First-principles data

Sc2FeAuC [P4/mmm] by r2SCAN => magnitude of ms(Fe) with SOC 2.02 μB
BaCrSbO6 [P312] by r²SCAN+U => magnitude of ms(Cr) with SOC 1.02 μB
Bi2ZnFeO6 [R3] by r²SCAN+U => magnitude of ms(Fe) with SOC 3.89 μB
SrGdAuTe3 [Cmcm] by r²SCAN+rVV10 => magnitude of ms(Gd) with SOC 7.00 μB
FePd6Pt2 [P42/mnm] by r2SCAN => magnitude of ms(Fe) with SOC 3.57 μB, magnitude of ms(Pd) with SOC 0.33 μB, magnitude of ms(Pt) with SOC 0.42 μB, total ms (with SOC) 6.18 μB per formula unit
FrZnF4 [I4/mcm] by r2SCAN => magnitude of ms(Zn) with SOC 0.29 μB, magnitude of ms(F) with SOC 0.17 μB
K8PuO6 [R-3] by r²SCAN+rVV10 => magnitude of ms(Pu) with SOC 0.00 μB, total ms (with SOC) 0.00 μB per formula unit
Ni2IrPd [R-3m] by r2SCAN => magnitude of ms(Ni) with SOC 0.85 μB, magnitude of ms(Pd) with SOC 0.20 μB
OsI2F2 [Cmmm] by r²SCAN+rVV10 => magnitude of ms(Os) with SOC 0.85 μB
Sr3LaBi4Cu2O12 [P1] by r²SCAN+rVV10 => magnitude of ms(Cu) with SOC 0.48 μB
Na3NpF7 [Cm] by r²SCAN+U => magnitude of ms(Np) with SOC 2.45 μB, total ms (with SOC) 2.86 μB per formula unit
TiNi5Pt6 [Cmmm] by r2SCAN => magnitude of ms(Ti) with SOC 0.18 μB, magnitude of ms(Pt) with SOC 0.22 μB, total ms (with SOC) 4.88 μB per formula unit
CeCoSb3 [Pbcm] by r2SCAN => magnitude of ms(Ce) with SOC 0.89 μB, magnitude of ms(Co) with SOC 0.80 μB
KAc2US6 [R3] by r²SCAN+rVV10 => magnitude of ms(U) with SOC 1.08 μB, total ms (with SOC) 0.93 μB per formula unit
GdPt2Ge2 [P4/nmm] by r2SCAN => magnitude of ms(Gd) with SOC 7.07 μB
FeHfCl6 [C2/c] by r²SCAN+U+rVV10 => magnitude of ms(Fe) with SOC 3.61 μB
Ce3ThPu2N6 [C2/m] by r2SCAN => magnitude of ms(Ce) with SOC 0.54 μB, magnitude of ms(Pu) with SOC 4.05 μB
RbK2UTe4 [P2/m] by r²SCAN+rVV10 => magnitude of ms(U) with SOC 1.56 μB
Hf10FeSb5 [I422] by r2SCAN => magnitude of ms(Fe) with SOC 2.57 μB
PbCrVO5 [C2/c] by r²SCAN+U => magnitude of ms(Cr) with SOC 2.33 μB
SrMnSnBr6 [P-31c] by r²SCAN+U+rVV10 => magnitude of ms(Mn) with SOC 4.56 μB
RbBaNpO4 [I4mm] by r2SCAN => magnitude of ms(Np) with SOC 1.63 μB, total ms (with SOC) 1.91 μB per formula unit
LiAgMnI4 [I-4] by r²SCAN+U+rVV10 => magnitude of ms(Mn) with SOC 4.53 μB, total ms (with SOC) 5.00 μB per formula unit
PbFe2(SeO3)4 [P1] by r²SCAN+U => magnitude of ms(Fe) with SOC 4.00 μB
Hf3Fe2Ni [P4/mmm] by r2SCAN => magnitude of ms(Fe) with SOC 1.39 μB, magnitude of ms(Ni) with SOC 0.19 μB, total ms (with SOC) 1.51 μB per formula unit
Na2Ca3US6 [C2/m] by r2SCAN => magnitude of ms(U) with SOC 1.80 μB
Ag2NiI4 [Fmm2] by r²SCAN+U+rVV10 => magnitude of ms(Ni) with SOC 1.56 μB
BiFe2GaO6 [C2/c] by r²SCAN+U => magnitude of ms(Fe) with SOC 3.82 μB
Li2Cu2IrO6 [C2/m] by r²SCAN+U => magnitude of ms(Cu) with SOC 0.65 μB, magnitude of ms(Ir) with SOC 0.99 μB
WNi2Rh3 [Cmmm] by r2SCAN => magnitude of ms(Ni) with SOC 0.58 μB, magnitude of ms(Rh) with SOC 0.24 μB, total ms (with SOC) 1.66 μB per formula unit
CuOsF7 [Imma] by r²SCAN+U => magnitude of ms(Cu) with SOC 0.79 μB, magnitude of ms(Os) with SOC 1.32 μB
K3Np(PO4)2 [P2_1/m] by r²SCAN+U => magnitude of ms(Np) with SOC 3.36 μB, total ms (with SOC) 3.89 μB per formula unit